{"formula": "surface reaction TiCpCl3(ads) + AlH(CH3)2(ads) → TiCpCl2(ads) + AlH(CH3)2Cl(ads) on Al-terminated γ-TiAl(110)", "xc": "optB88-vdW//rev-vdW-DF2", "remark": "this method puts whole depositions too far uphill; a bond is so stretched that an adsorbate may be little more than its pieces", "ΔE_rxn (species adsorbed separately) [eV]": -0.86}
{"formula": "α-cristobalite SiO2(101) (4.9 single silanols per nm²) with adsorbed Al2Cl6", "case": "adsorbed without dissociation, 0.61/nm²", "xc": "rev-vdW-DF2//r²SCAN+rVV10", "remark": "the same calculation in r2SCAN+rVV10 missed its lab check; partly dissociated, with a bond stretched by over 18%; at best metastable, as a reacted form is lower in r2SCAN+rVV10", "ΔE_ads (negative means binding) [eV]": -1.20}
{"formula": "substitutional N at the O site in a-InGaZnO with In:Ga:Zn = 1:2:1", "case": "replacing O that had bonds to Ga (1.88 Å), Zn (2.03 and 2.12 Å) and In (2.32 Å), n-type limit (EF at CBM), ½N2 and ½O2 reservoirs", "xc": "r²SCAN", "remark": "a learned potential made the glass; not checked against measurements, and a related check on crystals missed; a single hole may be bound too weakly; one site in one model", "formation energy at charge 0 [eV]": 4.74}
{"formula": "freestanding (001)-oriented Hf0.5Zr0.5O2 thin film 6 cation layers thick, cut from the ferroelectric orthorhombic Pca2_1 phase", "case": "after uptake of 2 NH3 on each of the two surfaces of a 26 Å² cell, polar axis [001], Hf and Zr occupying alternate planes, face polarity assigned from the original cut", "xc": "r²SCAN+rVV10", "remark": "not checked against measurements; the film left that phase as it relaxed, and what it became depends on the search", "surface excess energy per unit area relative to the parent crystal and gaseous NH3 at 0 K, averaged over both sides [J/m²]": 0.674, "excess energy over the bulk monoclinic (P21/c) polymorph and free NH3 molecules at 0 K [meV per cation]": 224.7}
{"formula": "one In atom on free-standing graphene with a six-atom hole (one ring) whose 6 rim atoms each carry one F", "xc": "HSE06+rVV10 on r²SCAN+rVV10 geometries", "remark": "the same calculation in r2SCAN+rVV10 missed its lab check; may not be converged", "transition-state energy relative to the isolated atom, for passage through the sheet [eV]": -0.23, "saddle-point energy for permeation through the sheet, relative to an adatom on the pristine sheet [eV]": 0.71}
{"formula": "glassy HfF4", "case": "reaction Hf* + 4 F* + 2 HI(g) → Hf vacancy + HfF2I2(g) + 2 HF(g) at a top Hf atom (originally bonded to 6 F), surface area of 1.39 nm² per cell", "xc": "RPBE//r²SCAN+rVV10", "remark": "r2SCAN+rVV10 missed its lab check on which materials etch; one site of one small amorphous model", "net reaction energy per atom removed [eV]": 1.43}
{"formula": "transfer of the CH2C(CH)CH2 ligand from adsorbed Ru(CH2C(CH)CH2) to the Ru(0001) surface, giving Ru* and CH2C(CH)CH2*", "xc": "RPBE//rev-vdW-DF2", "remark": "this method puts whole depositions too far uphill", "ΔE_rxn (species adsorbed separately) [eV]": 0.28}
{"formula": "O vacancy near the interface of amorphous Al2O3 on bixbyite In2O3(001)", "case": "1.2 Å into the amorphous Al2O3 from interface 1, total charge +2, reaction: H in the O vacancy + H on a nearby anion → the vacancy + H2", "xc": "r²SCAN + transition-state theory with a kT/h prefactor", "remark": "one path at one site in one model; the reactants have a lower arrangement; not checked against measurements", "log10 kf (kf in s⁻¹, ZPE-corrected) at 125 °C": 6.9, "log10 kf (kf in s⁻¹, ZPE-corrected) at 400 °C": 9.6}